{"formula": "SnSi₂C₃", "sg": "I-4m2", "xc": "HSE06@PBE", "theoretical band gap [eV]": 1.94}
{"formula": "Co4GaGe3", "sg": "R3", "case": "+1% biaxial strain in the (11-20) plane", "xc": "CHGNet 0.3.0 (machine-learned potential)", "energy relative to the unstrained cell [meV/atom]": 1.271, "mean in-plane stress, positive in tension [GPa]": 1.664}
{"formula": "RbKSe₃", "sg": "Cmc2₁", "xc": "DFT (PBEsol)", "hole mass (harmonic mean over directions) [m_e]": 1.210}
{"formula": "Ca₃AsSb", "sg": "Pmm2", "case": "(001) in-plane biaxial strain of +2%, no out-of-plane cell relaxation", "xc": "LAK", "remark": "doubtful", "hole mass (harmonic mean over directions) [m_e]": 1.774}
{"formula": "GeSi₂N₄", "sg": "Pm", "xc": "GFN1-xTB (tight binding)", "volume [Å³/atom]": 11.8}
{"formula": "zinc blende cadmium monosulfide", "case": "(111) in-plane biaxial strain of +3%, no out-of-plane cell relaxation", "xc": "RPBE+D3", "hole mass (harmonic mean over directions) [m_e]": 0.344, "experiment": "unstrained CdS (P63mc): hole mass 0.8 m_e (density-of-states)"}
{"formula": "Pb₂ZnSe₃", "sg": "I4/mmm", "xc": "MACE-MPA-0 (machine-learned potential)", "lowest optical phonon at the zone centre (negative if imaginary) [cm⁻¹]": -111.5}
{"formula": "ordered In₀.₈Al₀.₂P", "sg": "R3m", "xc": "rev-vdW-DF2", "hole mass (harmonic mean over directions) [m_e]": 0.141}
{"formula": "Co₃NiSi₈", "sg": "Pm-3m", "xc": "GFN1-xTB (tight binding)", "volume [Å³/atom]": 13.9}
{"formula": "ordered Si₃.₅Ge₀.₅C₃", "sg": "Imm2", "case": "+0.8% [001] uniaxial strain", "xc": "DFT-LDA", "theoretical band gap [eV]": 0.00}
{"formula": "lithium hexafluorostannate (Li₂SnF₆)", "sg": "P-31m", "xc": "r2SCAN meta-GGA", "theoretical smallest direct gap [eV]": 6.368}
{"formula": "C15 MgZn₂", "sg": "Fd-3m", "case": "relaxed from the R32 structure", "xc": "revTPSS", "density of states within about 0.2 eV of the Fermi level [states/eV per atom]": 0.229}
{"formula": "TiMoAl₆", "sg": "P4/mmm", "case": "+2% [001] uniaxial strain", "xc": "DFT (PBE)", "lattice constant a [Å]": 3.802, "lattice constant c [Å]": 8.654, "density [g/cm³]": 4.058, "mean distance to the nearest neighbour [Å]": 2.688, "shortest distance from Al to its first shell of neighbours [Å]": 2.688, "longest distance from Al to its first shell of neighbours [Å]": 2.889}
{"formula": "HfWO₅", "sg": "Pmn2₁", "case": "8 GPa", "xc": "HSE06@PBE", "theoretical smallest direct gap [eV]": 2.486}
{"formula": "TiPtNi₂Si₄", "sg": "Pm", "case": "under biaxial strain of -0.8% in the (001) plane", "xc": "r2SCAN meta-GGA", "theoretical band gap [eV]": 0.00}
{"formula": "Sn₂GeTe₃", "sg": "P-3m1", "case": "+1% [0001] uniaxial strain", "xc": "DFT (PBEsol)", "remark": "doubtful", "energy relative to the unstrained cell [meV/atom]": 0.387}
{"formula": "LiNi₃Cu₃Sn", "sg": "Amm2", "xc": "AM05", "density of states within about 0.2 eV of the Fermi level [states/eV per atom]": 0.488}
{"formula": "ordered In₀.₄Ga₀.₆P", "sg": "R3m", "xc": "PET-MAD-S 1.6 (machine-learned potential)", "remark": "without LO-TO splitting", "top optical phonon [cm-1]": 380}
{"formula": "zinc tin antimonide (ZnSnSb₂)", "sg": "I-42d", "xc": "DFT (PBEsol)", "lattice constant a [Å]": 6.277, "lattice constant c [Å]": 12.62, "density [g/cm³]": 5.713, "mean distance to the nearest neighbour [Å]": 2.676, "shortest distance from Sb to its first shell of neighbours [Å]": 2.625, "longest distance from Sb to its first shell of neighbours [Å]": 2.828, "experiment": "a = 6.273, c = 12.546 Å (chalcopyrite, 298 K), density 5.752 g/cm³ (chalcopyrite, X-ray)"}
{"formula": "ruthenium tetraoxide (RuO₄)", "sg": "C2/c", "xc": "r²SCAN+D3(BJ)", "remark": "doubtful", "hole mass (harmonic mean over directions) [m_e]": 4.441}
{"formula": "WCu", "sg": "R-3m", "xc": "DFT (PBEsol)", "volume [Å³/atom]": 13.9}
{"formula": "ordered W₀.₅Mo₀.₅O₃", "sg": "Cmm2", "xc": "revPBE", "theoretical band gap [eV]": 1.21}
{"formula": "ordered Sn₀.₅Ge₂.₅C", "sg": "P3m1", "xc": "rev-vdW-DF2", "theoretical band gap [eV]": 0.00}
{"formula": "Mn4Ag3O8", "sg": "Pmmn", "xc": "r2SCAN meta-GGA", "largest spin moment on one atom [μB]": 3.750}